Calculated properties

Crystal & Symmetry & Case & Functional & Remark & Result \\
\hline
In_Si in the vicinity of the HfO$_2$/Si(001) interface & - & depth 3.0 Å in the Si, upper (001) face against HfO$_2$, interface 1 & HSE06 & one site in one model; shallow levels aren't counted & charge state of lowest formation energy with E$_F$ at the silicon valence band edge 1 e; thermodynamically stable charge state for E$_F$ at the Si CBM -1 e \\
a-InGaO (In:Ga = 1:1) & - & O atom (bonded to 2 In and 1 Ga; 3.52 Å from the defect) at an O vacancy (charge +2; the missing O was bonded to 2 In and 1 Ga; nearest metals In at 2.3 Å, In at 2.4 Å, Ga at 3.3 Å, In at 3.4 Å and In at 3.6 Å) & r²SCAN & such values missed their lab check; a learned potential made the glass & ¹⁷O NMR quadrupolar coupling parameter C_Q 4.93 MHz; electric field gradient asymmetry parameter 0.88 \\
2H-MoSe2 & P63/mmc & Mn on Mo's site & r2SCAN+rVV10 with HSE06 band edges & such peaks were too low in GaN; this method missed its lab check on levels & emission maximum assuming radiative hole capture by a center of charge -1 0.81 eV \\
(V_O + N) near the interface of Al$_{0.25}$Ga$_{0.75}$N(0001) with overlying Al$_2$O$_3$ & - & 0.8 Å from the Ga-face Al$_{0.25}$Ga$_{0.75}$N (0001) interface (interface 1) into the amorphous Al$_2$O$_3$ & HSE06 & one site in one model; this method missed its lab check & Fermi level position above the Al$_{0.25}$Ga$_{0.75}$N VBM where the stable charge state changes between +1 and 0 1.34 eV; Fermi level position above the Al$_{0.25}$Ga$_{0.75}$N VBM where the stable charge state changes between 0 and -1 2.44 eV \\
La$_2$O$_3$(0001) (hexagonal phase, clean surface) & - & surface O atom (bonded to 4 La; 1.0 Å below the adsorbate-free surface's top heavy atom) beside reacted acetylacetone (enol) (split into C5H7O2 (on La) and H (on O)), coverage = 0.83/nm2 & r2SCAN on r2SCAN+rVV10 geometries & other products may be lower; a little less sure, as it converged slowly & q$_{Bader}$(O) with the core hole (hole charge included) -0.84 e \\
I-substituted SnO$_2$ (P42/mnm, 1.04% of the O sublattice, dopant concentration 5.7×10²⁰ cm⁻³) & - & periodic array of neutral dopants, undoped r2SCAN lattice, site symmetry m, no SOC & TASK on r2SCAN geometries & not checked against measurements; another form is close in energy, and other methods may prefer it & band velocity at E$_F$ normalised to the undoped value after correction for band folding by the dopant array 0.98; spectral weight of the band crossing E$_F$ after unfolding 95 %; site-projected band weight on I (Fermi surface) 1.3 %; replaced-atom character of the undoped band at the Fermi surface 0.5 % \\
Cu$_3$Al & Pmmn & unsupported (001) film with a thickness of 1.34 nm, made, 12 atomic planes, both surfaces mixed Al-Cu, terminating cut 0.77 Å above the next Cu plane, b longer than a, at 300 K, conduction along [010] & PBEsol on rescaled r2SCAN geometries & not checked against measurements & ballistic conductance normalised to width 13.4 G₀/nm; area-specific ballistic conductance G$_{bal}$/A 0.774 ×10¹⁵ S/m²; ratio of ballistic conductance per cross-sectional area to that of the bulk 0.806; electrical conductivity normalized to the bulk value for the same constant relaxation time 0.719 \\
P-for-Co substitution at the coincidence-site-lattice interface of CoSi$_2$(111) (Si-terminated) and Ru(0001) & - & one solute per 0.86 nm² of interface, lattice-matched at 7:13 surface cells with a 5.2° twist, mismatch strain of 2% and 2% taken up by Ru & r²SCAN & not checked against measurements; an idealized interface, with no sites tried inside the Ru; the conductor would break within itself first & surface segregation energy of the solute from a substitutional site in bulk CoSi$_2$ to the Ru fracture surface, negative when segregation is favorable -2.28 eV \\
TiAl & P4/mmm & L10 structure, under a constant hydrostatic tension of 2 GPa & PBEsol & - & a-axis lattice constant 3.977 Å; unit-cell edge length c 4.063 Å \\
CoSi$_2$(111) without adsorbates, its outer trilayer consisting of one Co plane between two Si planes & - & Cl atom (bonded to Mo, and to Si and Co of the surface) of intact adsorbed MoOCl4, coverage = 0.91/nm2 & PBEsol ΔSCF on r2SCAN+rVV10 geometries & its lab check passed, but had no case like this; partly dissociated, with a bond stretched by over 18%; at best metastable, as a reacted form is lower & Cl 2p3/2 core-level binding energy relative to E$_F$ (calibrated against one experimental peak) 198.67 eV \\
the reaction Co(cyclo[CCHCHCHCH])(Cp)* → Co(Cp)* + cyclo[CCHCHCHCH]* on Co/Si-terminated CoSi(100) & - & - & harmonic transition-state theory on optB88-vdW//rev-vdW-DF2 & the same calculation in rev-vdW-DF2 missed its lab check on barriers; an adsorbate's ring lies on the surface, and has nearly left its metal & log10 k$_f$(200 °C) in s⁻¹ 5.5; log10 k$_f$(300 °C) in s⁻¹ 6.9; log10 k$_f$(400 °C) in s⁻¹ 7.9 \\
free-standing Hf$_{0.5}$Zr$_{0.5}$O$_2$ slab (parent phase: polar orthorhombic Pca21, orientation: (101), cation layers: 16) & - & polar c axis, layer-by-layer Hf/Zr ordering, no adsorbates & r2SCAN+rVV10 & this method missed its lab check; it may have no barrier to the lower form; only metastable & interlayer relaxation between cation layers 5 and 6 relative to the bulk (numbered from the positive polar surface) 0.7 %; interlayer relaxation between cation layers 6 and 7 relative to the bulk (numbered from the positive polar surface) 0.7 % \\